DFT results

SnPt2Se6, sheet
functional: r²SCAN-L
valence band maximum below the vacuum level: 5.9 eV

WSTe in R3m, sheet, 1 layer
functional: r²SCAN+rVV10+SOC
remark: doubtful
valence band maximum below the vacuum level: 5.9 eV

WMoVSe$_{6}$, 2D form
functional: DFT (r2SCAN)
valence band maximum below the vacuum level: 5.5 eV

K$_{4}$BeP$_{2}$ in R-3m, (11-20) face, 8.3 Å thick film
functional: DFT (r2SCAN)
valence band maximum below the vacuum level: 2.7 eV

CdGePAs in Cc, (010) surface, 8.2 Å film
functional: N12
valence band maximum below the vacuum level: 4.9 eV

BeZn$_{2}$S$_{3}$ in Imm2, (010) face, 21.9 Å thick film
functional: r²SCAN+D3(BJ)-ATM
valence band maximum below the vacuum level: 6.2 eV

SnBr2 in P63/m, (0001) surface, 8.8 Å film
functional: HSE12s
valence band maximum below the vacuum level: 6.9 eV

ordered In$_{0.6}$Ga$_{0.4}$P$_{0.8}$Sb$_{0.2}$ in R3m, (11-20) face, 4.1 Å thick film
functional: hybrid DFT (HSE06)
valence band maximum below the vacuum level: 5.8 eV

Ag$_{2}$GeTe$_{3}$ in Cmc2$_{1}$, (010) face, 11.4 Å thick film
functional: r²SCAN+D3(BJ)-ATM
valence band maximum below the vacuum level: 5.1 eV

Ga$_{4}$SiO$_{8}$ in C2/m, (001) face, 7.5 Å thick film
functional: BEEF-vdW
valence band maximum below the vacuum level: 6.9 eV

Cd2Zn3S2Se3 in R3m, (11-20) surface, 8.0 Å film
functional: HISS
valence band maximum below the vacuum level: 6.7 eV

BaAg$_{2}$SnS$_{2}$Se$_{2}$ in C2, (100) face, 8.2 Å thick film
functional: r²SCAN+SOC
valence band maximum below the vacuum level: 5.4 eV

ordered Cd$_{0.8}$Zn$_{0.2}$S in Imm2, (100) face, 6.1 Å thick film
functional: DFT (r2SCAN)
valence band maximum below the vacuum level: 6.1 eV

ordered MoS$_{1.25}$Se$_{0.5}$Te$_{0.25}$, 2D form
functional: DFT (PBEsol)
remark: doubtful
valence band maximum below the vacuum level: 5.3 eV

BaScAuSe$_{3}$ in P2$_{1}$/m, (010) face, 10.2 Å thick film
functional: DFT-LDA
valence band maximum below the vacuum level: 5.1 eV

ordered Cd$_{0.2}$Zn$_{0.8}$S$_{0.6}$Se$_{0.4}$ in I-4m2, (100) face, 3.9 Å thick film
functional: hybrid DFT (HSE06)
valence band maximum below the vacuum level: 6.0 eV

SrSnS$_{2}$ in Pmn2$_{1}$, (110) face, 11.7 Å thick film
functional: WC
valence band maximum below the vacuum level: 2.9 eV

KNaPdSe$_{2}$ in Cmc2$_{1}$, (110) face, 14.3 Å thick film
functional: hybrid DFT (HSE06)
valence band maximum below the vacuum level: 3.8 eV

YGe$_{2}$NbO$_{6}$ in Amm2, (010) face, 12.4 Å thick film
functional: HISS
valence band maximum below the vacuum level: 7.1 eV

orthorhombic LuFeO$_{3}$ in Pnma, (100) face, 8.3 Å thick film
functional: hybrid DFT (HSE06)
valence band maximum below the vacuum level: 6.0 eV

Li$_{2}$PdBr$_{6}$ in P-31m, 2D form, 1 layer thick
functional: rVV10
valence band maximum below the vacuum level: 7.1 eV

SnPtSe$_{4}$ in C2/m, 2D form, 1 layer thick
functional: MS2
valence band maximum below the vacuum level: 5.7 eV

RaAg$_{2}$SnS$_{4}$ in I222, (010) face, 14.5 Å thick film
functional: DFT (PBEsol)
valence band maximum below the vacuum level: 5.1 eV

V$_{2}$HfMoO$_{8}$ in Cmm2, (100) face, 9.8 Å thick film
functional: hybrid DFT (HSE06)
valence band maximum below the vacuum level: 6.4 eV